{"formula": "reaction RhCp(CO)2* → Rh(CO)2* + (Cp)* on Rh(211)", "xc": "harmonic transition-state theory on r²SCAN+rVV10//rev-vdW-DF2", "remark": "the same calculation in rev-vdW-DF2 missed its lab check on barriers; it probably has a faster way to split; no saddle was found on the path; the slab's lower magnetic state isn't used", "log10 of the backward rate constant in s⁻¹ (300 °C, per site at unit coverages)": 9.4, "log10 of the reaction probability per collision from the gas (300 °C)": 0.0}
{"formula": "reaction Ru(dmbd)(CO)3* + O* → Ru(dmbd)(CO)2* + CO2* on Ru(0001)", "case": "dmbd: 2,3-dimethylbutadiene", "xc": "harmonic transition-state theory on optB88-vdW//rev-vdW-DF2", "remark": "the same calculation in rev-vdW-DF2 missed its lab check on barriers; only an estimate, as no saddle converged", "log10 of the backward rate constant in s⁻¹ (300 °C, per site at unit coverages)": 6.6}
{"formula": "surface reaction Mo(NH₂)I₄(ads) → Mo(NH₂)I₃(ads) + I(ads) on the Mo/N-terminated (001) plane of β-Mo₂N", "xc": "harmonic transition-state theory on RPBE//rev-vdW-DF2", "remark": "the program warned about an electronic state; close to its periodic image, so may depend on the cell's size; no saddle, as the path falls straight to the products", "log10 of the backward rate constant in s⁻¹ (300 °C, per site at unit coverages)": 3.3}
{"formula": "dissociation of adsorbed H₂ into 2 adsorbed H atoms on Ir(111) at an EtCp coverage of 2.5 nm⁻²", "case": "in-plane cell area 1.61 nm²", "xc": "harmonic transition-state theory on r²SCAN+rVV10//rev-vdW-DF2", "remark": "the same calculation in rev-vdW-DF2 missed its lab check on clean surfaces' barriers; the saddle is mainly another motion than the bond's breaking", "log10 of the backward rate constant in s⁻¹ (300 °C, per site at unit coverages)": 2.2, "log10 of the reaction probability per collision from the gas (300 °C, if the layer doesn't block it)": -3.5}
{"formula": "surface reaction SiH₂Cl(a) → SiHCl(a) + H(a) on the Si termination of hexagonal MoSi₂(101̄1)", "xc": "harmonic transition-state theory on rev-vdW-DF2", "remark": "this method missed its lab check on barriers; no saddle, as the path falls straight to the products", "log10 of the backward rate constant in s⁻¹ (300 °C, per site at unit coverages)": 7.5}
{"formula": "the reaction HCl* → Cl* + H* on Al/Ni-terminated NiAl(110) precovered with 8.5 O per nm²", "case": "0.94 nm² cell", "xc": "harmonic transition-state theory on rev-vdW-DF2", "remark": "this method missed its lab check on clean surfaces' barriers; the surface itself rearranges; the layer rearranges into a higher form than its reference, and a lower one may exist; the barrier may be too high, as the path starts above the reactants' lowest state", "log10 of the backward rate constant in s⁻¹ (300 °C, per site at unit coverages)": 3.3}
{"formula": "surface decomposition of HCN* to CN* + H* on the Si termination of tetragonal-phase WSi₂(112)", "xc": "harmonic transition-state theory on optB88-vdW//rev-vdW-DF2", "remark": "the same calculation in rev-vdW-DF2 missed its lab check on barriers", "log10 of the backward rate constant in s⁻¹ (300 °C, per site at unit coverages)": 0.1, "log10 of the reaction probability per collision from the gas (300 °C)": -1.3}
{"formula": "bond scission in SiH₄* yielding SiH₃* + H* on TiSi₂(111) (Strukturbericht C54, Si-terminated, 8.8 preadsorbed Si* per nm²)", "case": "in-plane cell area 1.36 nm²", "xc": "harmonic transition-state theory on RPBE//rev-vdW-DF2", "log10 of the backward rate constant in s⁻¹ (300 °C, per site at unit coverages)": 0.1, "log10 of the reaction probability per collision from the gas (300 °C)": -11.7}
{"formula": "reaction CH3* → CH2* + H* on Al-terminated RuAl(100) precovered with 7.4 CH3 per nm²", "case": "in-plane cell area 1.07 nm²", "xc": "harmonic transition-state theory on r²SCAN+rVV10//rev-vdW-DF2", "remark": "the same calculation in rev-vdW-DF2 missed its lab check on clean surfaces' barriers", "log10 of the backward rate constant in s⁻¹ (300 °C, per site at unit coverages)": 1.8}
{"formula": "elementary step SiH₄* + * → SiH₃* + H* on Mo(321)", "xc": "harmonic transition-state theory on r²SCAN+rVV10//rev-vdW-DF2", "remark": "the same calculation in rev-vdW-DF2 missed its lab check on barriers; the path may rise further; it probably has a faster way to split; only an estimate, as no saddle converged; a reactant or product has no intact minimum", "log10 of the backward rate constant in s⁻¹ (300 °C, per site at unit coverages)": 2.8}
{"formula": "Al(CH₃CH(CH₂)CH₃)I* → AlI* + CH₃CH(CH₂)CH₃* on the Al-terminated Al₃Ta(110) surface", "xc": "harmonic transition-state theory on optB88-vdW//rev-vdW-DF2", "remark": "the same calculation in rev-vdW-DF2 missed its lab check on barriers; the surface itself rearranges", "log10 of the backward rate constant in s⁻¹ (300 °C, per site at unit coverages)": 11.4}
{"formula": "dissociation of adsorbed Ti(CH₃)Cl₃ into adsorbed Ti(CH₃)Cl₂ and an adsorbed Cl atom on Al-terminated γ-TiAl(110)", "xc": "harmonic transition-state theory on r²SCAN+rVV10//rev-vdW-DF2", "remark": "the same calculation in rev-vdW-DF2 missed its lab check on barriers; the energy of spin polarization is rev-vdW-DF2's; the slab's lower magnetic state isn't used", "log10 of the backward rate constant in s⁻¹ (300 °C, per site at unit coverages)": 12.3}
{"formula": "the reaction CH3NCH* → CH2NCH* + H* on Si-terminated TaSi2(10-12)", "xc": "harmonic transition-state theory on RPBE//rev-vdW-DF2", "remark": "the surface itself rearranges", "log10 of the backward rate constant in s⁻¹ (300 °C, per site at unit coverages)": 2.8}
{"formula": "SiICH₂CHCH₂* → SiCH₂CHCH₂* + I* on Ni/Si-terminated NiSi(111)", "xc": "harmonic transition-state theory on r²SCAN+rVV10//rev-vdW-DF2", "remark": "the same calculation in rev-vdW-DF2 missed its lab check on barriers; a pose that displaces a surface atom is lower; the saddle has no imaginary mode on a rigid slab; the surface itself rearranges", "log10 of the backward rate constant in s⁻¹ (300 °C, per site at unit coverages)": 9.0}
{"formula": "reaction Ti(N(CH3)2)Cl* → Ti(N(CH3)2)* + Cl* on Al-terminated Al3Ti(110)", "xc": "harmonic transition-state theory on r²SCAN+rVV10//rev-vdW-DF2", "remark": "the same calculation in rev-vdW-DF2 missed its lab check on barriers; the program warned about an electronic state", "log10 of the backward rate constant in s⁻¹ (300 °C, per site at unit coverages)": 12.5}